DFT results

PBE+D3(BJ) gives neutral Te on the Sb site (3-fold site) in Bi2SbTe3 (space group P3m1, trigonal) (36-atom simulation cell) a mean outward shift of the defect site's first shell of neighbours of 0.119 Å and a largest shift of a host atom of 0.125 Å.
r²SCAN+rVV10 gives an As dopant on a Te site (site 1 of 4) in ordered W0.75Mo0.25Te2 (space group P-6m2, hexagonal) (doped with 12.5% arsenic) a mean distance from the doped site to its 3 nearest neighbours of 2.504 Å.